First-principles data

1. polar o-phase (Pca21) Hf0.5Zr0.5O2 (011) film with 8 layers of metal ions and vacuum on both sides, polar axis c, Hf and Zr in alternate planes, with 4 H2O taken up on each face per 37 Å² cell: one-shot HSE06 on r2SCAN+rVV10 orbitals and geometries (remark: the same calculation in r2SCAN+rVV10 missed its lab check; includes the effect of the field from its faces' net charge; rough, as the bare film leaves this phase) ΔE_ads per H2O vs. the bare slab (exothermic if negative) -0.851 eV
2. polar o-phase (Pca21) ZrO2 (011) film with 4 layers of metal ions and vacuum on both sides, polar axis c, with 1 × (OH⁻ added on the positive face and H⁺ added on the negative face) per 38 Å² cell: LDA on r2SCAN+rVV10 geometries (remark: not checked against measurements; rough, as the bare film leaves this phase) reaction energy ΔE per +/− charge pair deposited on the surfaces of the adsorbate-free slab, with H2O as reactant (negative if downhill) -0.901 eV
3. polar o-phase (Pca21) HfO2 (001) film with 4 layers of metal ions and vacuum on both sides, polar axis c, with 2 × (O replaced by 2 F) on each face per 26 Å² cell, faces named by its polarization as cut: PBEsol on r2SCAN+rVV10 geometries (remark: not checked against measurements; the film left that phase as it relaxed, and what it became depends on the search; rough, as the bare film leaves this phase) reaction energy relative to the bare film per O replaced by 2 F, consuming HF and releasing H2O (negative if favorable) -2.449 eV